First-principles data

Calculations on the aqueous-phase reaction in which peroxyacetic acid oxidizes the Ge-Ge bond of the germanium model cluster Ge(GeH<sub>3</sub>)F<sub>2</sub>-GeH<sub>3</sub> (3 more waters included explicitly, 1 mol dm⁻³ etchant, oxidation proceeds stepwise) with r2SCAN-D4/SMD//B3LYP-D4 (remark: this method missed its lab check; ωB97M-V's barriers for Ge and SiGe are far above those from measured etch rates) yield a Gibbs energy barrier at 25 °C (largest rise from the reactants or any minimum reached first) of 57.0 kJ/mol and a log10 of the Eyring rate per bond in s⁻¹ (25 °C, 1 mol/L of etchant) of 2.8.
Calculations on the aqueous cleavage of the Si-F bond of Si(OSiH3)3-F (a cluster model of fluorinated SiO2) by OH⁻ (3 additional explicit H₂O, etchant at 1 mol L⁻¹, associative reaction path) with ωB97M-V/SMD//B3LYP-D4 (remark: this method missed its lab check; rough, as its top isn't a saddle) yield a Gibbs energy barrier at 25 °C (largest rise from the reactants or any minimum reached first) of 42.8 kJ/mol, a log10 of the Eyring rate per bond in s⁻¹ (25 °C, 1 mol/L of etchant) of 5.3 and a log10 of the second-order Eyring rate constant per bond in L mol⁻¹ s⁻¹ (25 °C, dilute limit) of 5.3.
Calculations on water attack on the SiN_x model cluster Si(OH)<sub>3</sub>-NH<sub>2</sub> in the aqueous phase with rupture of the Si–N bond (+3 explicit H2O, pure H2O, associative, not the lowest path found) with ωB97M-V/SMD//B3LYP-D4 (remark: this method missed its lab check; ωB97M-V's Si-N barriers are far below those from measured etch rates) yield a Gibbs energy barrier at 25 °C (largest rise from the reactants or any minimum reached first) of 58.5 kJ/mol.
With PBE0-D3(BJ)/SMD//B3LYP-D4, we obtain for the aqueous cleavage of the B-O bond of B(OH)2-OPO(OH)2 (a cluster model of borophosphosilicate glass) by HF with H3O⁺ (3 further explicit waters, etchant at 1 mol/L, its parts already together, an alternative to the lowest path found, associative path) (remark: this method missed its lab check) a Gibbs energy barrier at 25 °C (largest rise from the reactants or any minimum reached first) of 37.7 kJ/mol.
With LC-ωPBE-D3(BJ)/SMD//B3LYP-D4, we obtain for acidic Ga–O hydrolysis (cluster: GaF<sub>2</sub>(H<sub>2</sub>O)-OGa(OH)<sub>2</sub>(H<sub>2</sub>O), model for: Ga<sub>2</sub>O<sub>3</sub>, etchant: aq. H<sub>3</sub>O⁺) (3 extra explicit H2O, [etchant] = 1 M, hydrolysis pathway) (remark: this method missed its lab check; the metal has fewer neighbors than in many solids, so may react far more easily than its film; the metal may hold too few waters; ωB97M-V's barriers on metals are below measured ones; forms with a further bridge, which can be much lower, were left out) a Gibbs energy barrier at 25 °C (largest rise from the reactants or any minimum reached first) of 36.7 kJ/mol and a log10 of the Eyring rate per bond in s⁻¹ (25 °C, 1 mol/L of etchant) of 6.4.
Calculations on the aqueous cleavage of the Si-C bond of SiF3-CH3 (a cluster model of a low-k organosilicate) by F⁻ (1 further explicit water, etchant at 1 mol/L, associative path) with PBE0-D3(BJ)/SMD//B3LYP-D4 (remark: this method missed its lab check; with so few waters the separated reactants lie too high, so the etchant seems too reactive) yield a Gibbs energy barrier at 25 °C (largest rise from the reactants or any minimum reached first) of 126.1 kJ/mol and a log10 of the Eyring rate per bond in s⁻¹ (25 °C, 1 mol/L of etchant) of -9.3.
With PBE0-D3(BJ)/SMD//B3LYP-D4, we obtain for the aqueous cleavage of the Si-Br bond of SiH3-Br by water (helped by HF) (3 further explicit waters, etchant at 1 mol/L, an alternative to the lowest path found, associative path) (remark: this method missed its lab check) a Gibbs energy barrier at 25 °C (largest rise from the reactants or any minimum reached first) of 39.8 kJ/mol.
Calculations on the reaction Sn(CH<sub>3</sub>)(OH)<sub>2</sub>-OSn(OH)<sub>2</sub>CH<sub>3</sub> + H<sub>3</sub>PO<sub>4</sub> (aqueous Sn–O cleavage, tin-oxo resist cluster model) (3 additional explicit waters, etchant concentration 1 mol/L, via initial coordination of the entering group to the metal) with PBE0-D3(BJ)/SMD//B3LYP-D4 (remark: this method missed its lab check; the metal has fewer neighbors than in many solids, so may react far more easily than its film; the metal may hold too few waters; ωB97M-V's barriers on metals are below measured ones; forms with a further bridge, which can be much lower, were left out) yield a Gibbs energy barrier at 25 °C (largest rise from the reactants or any minimum reached first, even off the path) of 25.2 kJ/mol and a log10 of the Eyring rate per bond in s⁻¹ (25 °C, 1 mol/L of etchant) of 8.4.